Computed values

With DD-r²SCAN, we obtain for the V_Sc–F_O pair in bixbyite Sc2O3 (in its lowest form at each charge) (remark: not checked against measurements) a relaxation volume for q = -2, EF at the VBM of 7.4 Å^3, a relaxation volume ΔV_rel of the -2 charge state, Fermi energy at the conduction band edge of 4.8 Å^3, a biaxial strain coefficient of the defect formation energy ((001) plane, tensile positive), lowest value over all orientations, charge state -2, Fermi energy at the valence-band edge of -114 meV/%, a max. slope of formation energy vs. (001) biaxial tensile strain across orientational variants of the defect, q = -2, EF = VBM of -80 meV/%, a minimum ∂E_form/∂ε over orientations, uniaxial tension along [110] with lateral relaxation, charge state -2, Fermi level at Ev of -71 meV/% and a max. dE_f/dε over orientations (uniaxial stress ∥ [110], tensile ε > 0, q = -2, EF = E_VBM) of 7 meV/%.
With ωB97M-V/SMD//B3LYP-D4, we obtain for the aqueous oxidation of the Si-H bond of Si(SiH3)(CH3)(OH)-H (a cluster model of silicon with carbon) by peracetic acid (3 further explicit waters, etchant at 1 mol/L, multistep oxidation) (remark: this method missed its lab check; the change with temperature is unreliable) a log10 of the Eyring rate constant per bond (s⁻¹) at 80 °C and 1 M etchant of -4.8.
Calculations on the reaction O(g) → O(surface) on initially unpassivated InP(110) with oxygen adsorbed to an areal density of 0.7 atoms/nm² (1.47 nm² cell) with RPBE//r²SCAN+rVV10 (remark: r2SCAN+rVV10 missed its lab check on metals; this coverage is unstable against its neighbours, or a lower structure was missed) yield an avg. reaction energy, zero to current coverage of -4.46 eV.
Calculations on an In atom (bonded to 6 O; 2.58 Å from the defect) at interstitial H (charge +1; as a hydroxyl; nearest metals Zn at 2.3 Å, Zn at 2.5 Å, Zn at 2.5 Å, Zn at 2.5 Å and In at 2.6 Å) in amorphous ternary oxide containing indium and zinc in a mole ratio of 1 to 3 with HSE06 on r²SCAN geometries (remark: such values missed their lab check, which had only other elements; a learned potential made the glass) yield a ¹¹⁵In NQCC (C_Q) of 165 MHz.
Calculations on solid W(C11H19N2)2(NtBu)O (C11H19N2 has SMILES CC(C)(C)c1cc(C(C)(C)C)[n-]n1) (molecular crystal, space group P-1, 2 formula units per primitive cell, hypothetical packing copied from the Mo analogue) with PBE0-D4//rev-vdW-DF2 (remark: the same calculation in rev-vdW-DF2 missed its lab check on differences between like compounds) yield an electronic sublimation energy (no vibrational corrections) of 135.7 kJ mol⁻¹, a heat of sublimation at 298 K (approximated as static energy − 2RT) of 130.8 kJ mol⁻¹ and a D4 contribution to ΔE_sub (static) of 165.7 kJ mol⁻¹.
Calculations on the Li_Ga–Be_Ga pair in monoclinic Ga2O3 (charge -2, spin 1/2, on the Ga site with 4 O at a mean 1.84 Å and the Ga site with 6 O at a mean 2.00 Å, about C1 symmetry) with PBEsol on HSE06 geometries yield a total net spin on beryllium atoms of -0.01 electrons, a total net spin on gallium atoms of -0.01 electrons, a total net spin on lithium atoms of 0.00 electrons and a total net spin on oxygen atoms of 1.02 electrons.
With r²SCAN on HSE06 geometries, we obtain for the N_O–Al_Zr pair in baddeleyite (ZrO2) (charge -1, spin 1/2, on the O site with 3 Zr at a mean 2.09 Å, about C1 symmetry, nucleus: Al with 5 O at 1.86 to 2.10 Å and 1 N at 2.00 Å, part of the defect, 2.0 Å from the atom with the most spin) (remark: this charge is never the stable one) a ²⁷Al CQ of 4.04 MHz and an atomic spin population (Voronoi partitioning) of -0.005 electrons.
With r²SCAN on HSE06 geometries, we obtain for a substitutional vanadium impurity at the Si site complexed with a substitutional Ge impurity at the Si site in 4H-SiC [P63mc] (4H polytype, charge 0, spin 1/2, on the hexagonal site of Si and the quasi-cubic site of Si, about Cs symmetry, nucleus: C with 3 Si at 1.86 to 1.89 Å and 1 V at 1.95 Å, 1.95 Å from the atom with the most spin) an atomic spin population (Voronoi partitioning) of -0.016 electrons.